Calculated properties

| formula | space group | functional | result |
|---|---|---|---|
| YNiSn2 | Pnma | r2SCAN meta-GGA | electrons per atom (filled shells, Y 4d) 2.2; band centre from the Fermi level (filled shells, Y 4d) -2.38 eV; electrons per atom (filled shells, Ni 3d) 8.9; band centre from the Fermi level (filled shells, Ni 3d) -1.97 eV; electrons per atom (filled shells, Sn 5s) 1.4; band centre from the Fermi level (filled shells, Sn 5s) -7.57 eV |
| Mg5Zn2Sn | I4/mcm | r2SCAN meta-GGA | volume 20.9 Å³/atom |
| monoclinic HfPb3Li2S6 | C2/m, #12 | r2SCAN meta-GGA | hole mass (at 2° from [101]) 0.22 m_e; hole mass (at 3° from [10−1]) 0.40 m_e; hole mass (along b) 0.42 m_e |
| Ba2AsF7 | C2/c | r2SCAN shifted to the HSE06 gap | refractive index at long wavelengths 1.58; electronic permittivity 2.50; refractive index at 589 nm 1.60; birefringence at long wavelengths 0.049; birefringence at 589 nm 0.052; Abbe number 59 |
| triclinic Ni2AgF6 | P-1, #2 | r2SCAN+U | energy above hull 75 meV/atom; density 4.95 g/cm³ |
| monoclinic In3Pt2MgCa2 | Cm, #8 | r2SCAN meta-GGA | mean Bader charge (Ca) 1.39 e; mean Bader charge (Mg) 1.45 e; mean Bader charge (Pt) -1.95 e; mean Bader charge (In) -0.11 e |
| Cs3Na2AgF9 | P-3m1 | r2SCAN meta-GGA | states at the Fermi level 0.59 per eV per atom |
| tetragonal Co4YGe6 | I-42m, #121 | r2SCAN meta-GGA | states at the Fermi level per eV per atom of its element (Y 4d) 0.28; states at the Fermi level per eV per atom of its element (Co 3d) 0.67; states at the Fermi level per eV per atom of its element (Ge 4s) 0.025; states at the Fermi level per eV per atom of its element (Ge 4p) 0.20 |
| Y4PdAg3 | P4/mmm | r2SCAN meta-GGA | width of hyperbolic range 0.00 eV; mean interband ε2 from 800 to 2500 nm 24 |
| orthorhombic GaTeI | Pmn21, #31 | r2SCAN with spin–orbit coupling | valence spin splitting 17 meV; valence spin splitting coefficient α 0.55 eV Å; conduction spin splitting 22 meV |
| cubic In12Mg17 | I-43m, #217 | r2SCAN meta-GGA | reflectance (450 nm) 86 %; reflectance (550 nm) 85 %; reflectance (633 nm) 84 %; reflectance (650 nm) 84 % |
| monoclinic C2H4N4S | P21/c, #14 | r2SCAN+rVV10 | electron mass (along b) 2.0 m_e; electron mass (normal to the ab plane) 2.9 m_e; electron mass (along a) 12 m_e |